Computed values

crystal	system	theory	remark	longitudinal wave velocity along the c axis at constant electric displacement [km s⁻¹]
(Ca, Sn)-codoped w-AlN with Ca on 16.7% and Sn on 16.7% of cation sites	cell and ions relaxed to zero stress, single Al32Ca8Sn8N48 SQS cell	HSE06	-	8.43
wz-AlN with a cation-site Cr concentration of 4.17%	cell and ions relaxed to zero stress, single Al46Cr2N48 SQS cell	r2SCAN	-	10.79
(Zn, Zr)-codoped w-AlN with Zn on 8.33% and Zr on 8.33% of cation sites	(0001) epitaxial film, +2% biaxial strain, alloy modeled by one Al40Zn4Zr4N48 SQS	r2SCAN	not checked against measurements	9.22
wz-Al0.67Sc0.33N with a cation-site Y concentration of 2.08%	cell and ions relaxed to zero stress, single Al31Sc16YN48 SQS cell	LDA	-	8.41
(Ca, Zr)-codoped w-AlN with Ca on 16.7% and Zr on 16.7% of cation sites	(0001) epitaxial film, -2% biaxial strain, alloy modeled by one Al32Ca8Zr8N48 SQS	LDA	not checked against measurements	8.43
wz-GaN with a cation-site Gd concentration of 8.33%	(0001) epitaxial film, -1% biaxial strain, alloy modeled by one Ga44Gd4N48 SQS	LDA	not checked against measurements	7.40
wz-GaN with a cation-site Dy concentration of 8.33%	cell and ions relaxed to zero stress, single Ga44Dy4N48 SQS cell	LDA	not checked against measurements	7.28
wz-Al0.67Sc0.33N with a cation-site In concentration of 12.5%	cell and ions relaxed to zero stress, single Al26Sc16In6N48 SQS cell	LDA	-	7.79
hexagonal wurtzite Al0.67Sc0.33N with 4.17% anion-site As doping	cell and ions relaxed to zero stress, single Al32Sc16N46As2 SQS cell	r2SCAN	-	8.93
wurtzite GaN with Ca on 16.7% of the cation sites and Si on 16.7% of the cation sites	(0001) film at +2% biaxial strain, one quasi-random Ga32Ca8Si8N48 cell	PBEsol	not checked against measurements	7.25
wurtzite AlN with Gd on 8.33% of the cation sites	(0001) film at -3% biaxial strain, one quasi-random Al44Gd4N48 cell	LDA	not checked against measurements	9.91
Sc-doped wurtzite GaN with Sc on 16.7% of cation sites, filling adjacent (0001) planes one after another	σ = 0, Ga40Sc8N48 supercell	LDA	not checked against measurements	7.79